[PBEsol] Na5LiSbAs (R3m): heat of formation = -0.38 eV/atom
[OFR2] orthorhombic Co1 Mo5 (Cmmm) (remark: doubtful: it includes the strain energy of another functional's geometry): heat of formation = 0.12 eV/atom
[LAK] In4Se3S2 (C2/m) (remark: doubtful: it includes the strain energy of another functional's geometry): heat of formation = -0.63 eV/atom
[r2SCAN] Lu3Cu3SeS5 (P31m): heat of formation = -1.55 eV/atom
[rev-vdW-DF2] hexagonal Mo2 Se4 Te2 W1 (P-6m2): heat of formation = -0.44 eV/atom
[HSE06] tetragonal K2 Nb1 O6 Ta1 (P4/mmm) (remark: doubtful: it includes the strain energy of another functional's geometry): heat of formation = -2.70 eV/atom
[LDA] tetragonal Ge1 In1 Mn2 (P4/mmm) (remark: doubtful: it includes the strain energy of another functional's geometry): heat of formation = 0.17 eV/atom
[PBEsol] orthorhombic Al3 Ir1 Ti2 (Cmmm): heat of formation = -0.60 eV/atom
[SevenNet-0 (machine-learned potential)] monoclinic I2 O1 Pb3 Se1 (Cm): heat of formation = -0.74 eV/atom
[PET-OMat-S (machine-learned potential)] orthorhombic Al2 B3 In2 N7 (Imm2): heat of formation = -0.49 eV/atom
[HSE06] Cu2HgPbS3Se (Cm) (remark: doubtful: it includes the strain energy of another functional's geometry): heat of formation = -0.25 eV/atom
[TPSS] tetragonal As1 Ga1 Pt5 (P4/mmm): heat of formation = -0.34 eV/atom
[PET-OMat-S (machine-learned potential)] Au3Ge (P63/mmc): heat of formation = 0.05 eV/atom
[PBEsol] tetragonal Cu1 Pd2 Sn1 (P4/mmm): heat of formation = -0.40 eV/atom
[HSE06+D3(BJ)] monoclinic Br3 V1 (C2/m) (remark: doubtful: it includes the strain energy of another functional's geometry): heat of formation = -1.45 eV/atom [experiment: Br3 V1 (R-3): formation enthalpy = -447.9 kJ/mol (298 K)]
[PET-MAD-S 1.6 (machine-learned potential)] rhombohedral Cd1 Pb3 Se2 Te2 (R3m): heat of formation = -0.57 eV/atom
[MACE-MPA-0 (machine-learned potential)] tetragonal Ce2 Fe1 N1 Ni1 (P4/mmm): heat of formation = -0.54 eV/atom
[r2SCAN] InAlSe2 (Cm): heat of formation = -0.79 eV/atom
[r²SCAN+D3(BJ)] rhombohedral In1 La3 Te6 (R3m): heat of formation = -1.37 eV/atom
[MACE-MPA-0 (machine-learned potential)] PbHg2SeTe2 (I4/mmm): heat of formation = -0.19 eV/atom
[PBEsol] cubic Ba2 O6 Ru1 Sr1 (Fm-3m): heat of formation = -2.22 eV/atom
[MACE-MPA-0 (machine-learned potential)] Li3NpS4 (Fmmm): heat of formation = -1.26 eV/atom
[r²SCAN+D3(BJ)] tetragonal Ag1 Li1 Sc2 Se4 (I-4): heat of formation = -1.38 eV/atom
[PET-OMat-S (machine-learned potential)] orthorhombic Co3 Ni3 Ru2 (Pmmm): heat of formation = 0.12 eV/atom
[MACE-MPA-0 (machine-learned potential)] monoclinic Ag1 Au3 Ca2 Mg2 Zn2 (C2): heat of formation = -0.48 eV/atom
[mBEEF] rhombohedral Bi1 Cd4 P2 Rb1 (R-3m): heat of formation = -0.22 eV/atom
[PET-OMat-S (machine-learned potential)] monoclinic C2 Cr3 N2 Ti1 (C2/m): heat of formation = -0.44 eV/atom
[LDA] monoclinic Hg2 Mg1 S3 (Cm) (remark: doubtful: it includes the strain energy of another functional's geometry): heat of formation = -0.65 eV/atom
[r²SCAN+D3(BJ)] triclinic C26H12Se8 (P-1): heat of formation = 0.18 eV/atom
[SCAN+rVV10] orthorhombic Cd2 Mg1 S1 Se2 (Imm2) (remark: doubtful: it includes the strain energy of another functional's geometry): heat of formation = -0.98 eV/atom
[SevenNet-0 (machine-learned potential)] tetragonal O5 S1 Sn2 (P-421c): heat of formation = -1.42 eV/atom
[GAM] rhombohedral Cd6 Pb1 S7 (R3m) (remark: doubtful: it includes the strain energy of another functional's geometry): heat of formation = -0.50 eV/atom